crystal  symmetry  functional  result
TlWF₆  P-1  r²SCAN+U  electrons per atom (filled shells, F 2p) 5.5; band centre from the valence band top (filled shells, F 2p) -5.11 eV
Hf₄CoNi₃  Pmm2  r2SCAN  electrons per atom (filled shells, Hf 5d) 3.1; band centre from the Fermi level (filled shells, Hf 5d) -2.42 eV; electrons per atom (filled shells, Co 3d) 7.9; band centre from the Fermi level (filled shells, Co 3d) -1.97 eV; electrons per atom (filled shells, Ni 3d) 8.8; band centre from the Fermi level (filled shells, Ni 3d) -2.43 eV
AuCrSe₂  R-3m  r2SCAN  electrons per atom (filled shells, Au 5d) 9.6; band centre from the valence band top (filled shells, Au 5d) -3.28 eV; electrons per atom (filled shells, Cr 3d) 4.7; band centre from the valence band top (filled shells, Cr 3d) -2.52 eV; electrons per atom (filled shells, Se 4p) 4.6; band centre from the valence band top (filled shells, Se 4p) -3.46 eV
Ba₂CdReO₆  Fm-3m  r2SCAN  electrons per atom (filled shells, Ba 5p) 5.9; band centre from the valence band top (filled shells, Ba 5p) -13.13 eV; electrons per atom (filled shells, Cd 4d) 9.9; band centre from the valence band top (filled shells, Cd 4d) -8.71 eV; electrons per atom (filled shells, Re 5d) 4.0; band centre from the valence band top (filled shells, Re 5d) -6.20 eV
Ba₂Zn₅Ge₃  Ibam  r2SCAN  electrons per atom (filled shells, Ge 4p) 4.0; band centre from the Fermi level (filled shells, Ge 4p) -2.48 eV
CaSbO(AsO₄)  P2₁2₁2₁  r2SCAN  electrons per atom (filled shells, As 4p) 1.2; band centre from the valence band top (filled shells, As 4p) -5.34 eV; electrons per atom (filled shells, O 2p) 5.0; band centre from the valence band top (filled shells, O 2p) -2.85 eV
V₂CrCo  P4/mmm  r2SCAN  electrons per atom (filled shells, V 3d) 3.9; band centre from the Fermi level (filled shells, V 3d) -1.89 eV; electrons per atom (filled shells, Cr 3d) 5.2; band centre from the Fermi level (filled shells, Cr 3d) -1.81 eV; electrons per atom (filled shells, Co 3d) 7.8; band centre from the Fermi level (filled shells, Co 3d) -2.40 eV
LaCrO₄Br  C2/m  r2SCAN  electrons per atom (filled shells, La 5d) 1.1; band centre from the valence band top (filled shells, La 5d) -3.73 eV; electrons per atom (filled shells, La 4f) 0.2; band centre from the valence band top (filled shells, La 4f) -2.82 eV; electrons per atom (filled shells, Cr 3d) 3.8; band centre from the valence band top (filled shells, Cr 3d) -5.39 eV
Ca3SeO6  R-3  r2SCAN  electrons per atom (filled shells, Se 4p) 1.4; band centre from the valence band top (filled shells, Se 4p) -5.75 eV; electrons per atom (filled shells, O 2p) 5.1; band centre from the valence band top (filled shells, O 2p) -1.93 eV
NaIn₄I₅  I4/m  r²SCAN+rVV10  electrons per atom (filled shells, In 5s) 1.9; band centre from the valence band top (filled shells, In 5s) -3.17 eV; electrons per atom (filled shells, In 5p) 1.0; electrons per atom (filled shells, I 5p) 5.3; band centre from the valence band top (filled shells, I 5p) -2.58 eV
PbMgCdF₆  P-31c  r2SCAN  electrons per atom (filled shells, F 2p) 5.7; band centre from the valence band top (filled shells, F 2p) -2.65 eV
K₆PbO₅  I4mm  r2SCAN  electrons per atom (filled shells, O 2p) 5.2; band centre from the valence band top (filled shells, O 2p) -0.80 eV
BaDyFe4O7  P1  r²SCAN+U  electrons per atom (filled shells, O 2p) 5.2; band centre from the valence band top (filled shells, O 2p) -4.08 eV
C₁₁H₁₈BNO₅  P2₁  r²SCAN+rVV10  electrons per atom (filled shells, O 2p) 4.9; band centre from the valence band top (filled shells, O 2p) -3.49 eV; electrons per atom (filled shells, N 2p) 3.6; band centre from the valence band top (filled shells, N 2p) -7.12 eV
Na₄Ru(NO₂)₆·H₂O  C2/c  r2SCAN  electrons per atom (filled shells, Ru 4d) 6.8; band centre from the valence band top (filled shells, Ru 4d) -1.16 eV; electrons per atom (filled shells, N 2p) 2.5; band centre from the valence band top (filled shells, N 2p) -7.16 eV; electrons per atom (filled shells, H 1s) 0.4; band centre from the valence band top (filled shells, H 1s) -7.64 eV
RbTlVCl₄  I4mm  r²SCAN+U+rVV10  electrons per atom (filled shells, Rb 4p) 6.0; band centre from the valence band top (filled shells, Rb 4p) -10.45 eV; electrons per atom (filled shells, Tl 6s) 2.0; band centre from the valence band top (filled shells, Tl 6s) -4.42 eV; electrons per atom (filled shells, Tl 6p) 0.7; electrons per atom (filled shells, V 3d) 3.6
Ru₄AlGe₃  P4/mmm  r2SCAN  electrons per atom (filled shells, Ge 4p) 2.5; band centre from the Fermi level (filled shells, Ge 4p) -4.75 eV
Y₅Pt₂In₄  Pbam  r2SCAN  electrons per atom (filled shells, In 5p) 2.3; band centre from the Fermi level (filled shells, In 5p) -2.22 eV
Ba₅Eu₈Zn₄O₂₁  I4/m  r2SCAN  electrons per atom (filled shells, Ba 5p) 5.9; band centre from the valence band top (filled shells, Ba 5p) -11.54 eV; electrons per atom (filled shells, Eu 5d) 1.3; band centre from the valence band top (filled shells, Eu 5d) -2.93 eV; electrons per atom (filled shells, Eu 4f) 6.2; band centre from the valence band top (filled shells, Eu 4f) -1.08 eV
ScHfIn₂  P4/mmm  r2SCAN  electrons per atom (filled shells, In 5p) 2.4; band centre from the Fermi level (filled shells, In 5p) -2.88 eV
Ca₃In₄Ge₂  P-62m  r2SCAN  electrons per atom (filled shells, In 5s) 1.2; band centre from the Fermi level (filled shells, In 5s) -5.88 eV; electrons per atom (filled shells, In 5p) 2.3; band centre from the Fermi level (filled shells, In 5p) -3.39 eV; electrons per atom (filled shells, Ge 4s) 1.5; band centre from the Fermi level (filled shells, Ge 4s) -8.52 eV
La₈Ge₅S  I-4  r2SCAN  electrons per atom (filled shells, La 5d) 2.0; band centre from the Fermi level (filled shells, La 5d) -2.08 eV; electrons per atom (filled shells, La 4f) 0.2; band centre from the Fermi level (filled shells, La 4f) -1.44 eV; electrons per atom (filled shells, Ge 4s) 1.4; band centre from the Fermi level (filled shells, Ge 4s) -7.82 eV
Fr2Pa2S5  Cmce  r²SCAN+rVV10  electrons per atom (filled shells, Pa 6d) 2.5; electrons per atom (filled shells, Pa 5f) 1.7; band centre from the valence band top (filled shells, Pa 5f) -1.84 eV; electrons per atom (filled shells, S 3p) 4.6; band centre from the valence band top (filled shells, S 3p) -3.68 eV
RbLi₂SbS₄  I-42m  r²SCAN+rVV10  electrons per atom (filled shells, Rb 4p) 6.0; band centre from the valence band top (filled shells, Rb 4p) -9.09 eV; electrons per atom (filled shells, Sb 5s) 1.3; band centre from the valence band top (filled shells, Sb 5s) -10.12 eV; electrons per atom (filled shells, Sb 5p) 2.5; electrons per atom (filled shells, S 3p) 4.9